First-principles data

r²SCAN gives spinel zinc aluminum selenide a longitudinal sound velocity vl (polycrystalline) of 5.140 km s⁻¹, a transverse sound velocity vt of the polycrystalline aggregate of 2.842 km s⁻¹ and a Debye temperature (elastic) of 340.6 K. PET-OMat-S (machine-learned potential) gives Ga2Al2PSbAs2 (Pm) a longitudinal sound velocity vl (polycrystalline) of 5.146 km s⁻¹, a transverse sound velocity vt of the polycrystalline aggregate of 2.996 km s⁻¹ and a Debye temperature (elastic) of 341.2 K. r²SCAN gives Fe2CrMn (Immm) (remark: doubtful) a longitudinal sound velocity vl (polycrystalline) of 4.393 km s⁻¹, a transverse sound velocity vt of the polycrystalline aggregate of 2.178 km s⁻¹ and a Debye temperature (elastic) of 315.7 K. GGA-PBEsol gives TaVMo (Imma) a longitudinal sound velocity vl (polycrystalline) of 5.490 km s⁻¹, a transverse sound velocity vt of the polycrystalline aggregate of 2.733 km s⁻¹ and a Debye temperature (elastic) of 365.3 K. GGA-PBEsol predicts that Pt2Ni2CuRu3 (I4mm) has a longitudinal sound velocity vl (polycrystalline) of 5.535 km s⁻¹, a transverse sound velocity vt of the polycrystalline aggregate of 2.927 km s⁻¹ and a Debye temperature (elastic) of 415.7 K. GGA-PBEsol predicts that HfZr7O4 (Cm) has a longitudinal sound velocity vl (polycrystalline) of 6.233 km s⁻¹, a transverse sound velocity vt of the polycrystalline aggregate of 3.606 km s⁻¹ and a Debye temperature (elastic) of 479.2 K. GGA-PBEsol predicts that V8CrW3 (C2/m) has a longitudinal sound velocity vl (polycrystalline) of 5.611 km s⁻¹, a transverse sound velocity vt of the polycrystalline aggregate of 2.598 km s⁻¹ and a Debye temperature (elastic) of 365.8 K. PET-OMAD-S (machine-learned potential) gives Sn6Si3Ge (Cm) a longitudinal sound velocity vl (polycrystalline) of 4.025 km s⁻¹, a transverse sound velocity vt of the polycrystalline aggregate of 2.152 km s⁻¹ and a Debye temperature (elastic) of 234.8 K. HSE06 gives Ta4NbMo2 (Cmmm) a longitudinal sound velocity vl (polycrystalline) of 4.565 km s⁻¹, a transverse sound velocity vt of the polycrystalline aggregate of 1.901 km s⁻¹ and a Debye temperature (elastic) of 245.7 K. GGA-PBEsol predicts that ZnCdSn2O6 (R3) has a longitudinal sound velocity vl (polycrystalline) of 6.181 km s⁻¹, a transverse sound velocity vt of the polycrystalline aggregate of 3.211 km s⁻¹ and a Debye temperature (elastic) of 468.0 K. GGA-PBEsol predicts that La2Ga2Te2SeS (Pm) has a longitudinal sound velocity vl (polycrystalline) of 3.975 km s⁻¹, a transverse sound velocity vt of the polycrystalline aggregate of 2.265 km s⁻¹ and a Debye temperature (elastic) of 254.4 K. PET-OMat-S (machine-learned potential) predicts that Co2AlSi (Fm-3m) has a longitudinal sound velocity vl (polycrystalline) of 6.820 km s⁻¹, a transverse sound velocity vt of the polycrystalline aggregate of 3.463 km s⁻¹ and a Debye temperature (elastic) of 517.9 K. GGA-PBEsol predicts that La3RhO7 (Cmcm) has a longitudinal sound velocity vl (polycrystalline) of 5.407 km s⁻¹, a transverse sound velocity vt of the polycrystalline aggregate of 2.907 km s⁻¹ and a Debye temperature (elastic) of 400.9 K. GGA-PBEsol gives FeCoPdNi (P4mm) a longitudinal sound velocity vl (polycrystalline) of 5.944 km s⁻¹, a transverse sound velocity vt of the polycrystalline aggregate of 3.178 km s⁻¹ and a Debye temperature (elastic) of 464.2 K. GGA-PBEsol predicts that CoPd2 (I4/mmm) has a longitudinal sound velocity vl (polycrystalline) of 5.407 km s⁻¹, a transverse sound velocity vt of the polycrystalline aggregate of 2.840 km s⁻¹ and a Debye temperature (elastic) of 398.6 K. MACE-MPA-0 (machine-learned potential) gives Sr2AgBi (Fm-3m) a longitudinal sound velocity vl (polycrystalline) of 2.629 km s⁻¹, a transverse sound velocity vt of the polycrystalline aggregate of 1.496 km s⁻¹ and a Debye temperature (elastic) of 153.9 K.